Compound  Case  Theory  Longest N-H bond length in the molecule [Å]  Maximum displacement of the membrane atoms [angstrom]  Magnetic moment from the integrated net spin density [μ_B]
single NH₃ molecule on a suspended graphene membrane with one hydrogen-passivated pore (six atoms of one ring removed, 6 edge sites, one H per site)  in its physisorption well  r²SCAN+rVV10  1.017  0.03  0.00